Calculated properties

We ran GLLB-SC on ordered Na₀.₅Li₀.₅GeTaO₅ in C2, #5 (at p = 8 GPa) and found that its calculated energy gap is 6.2 eV.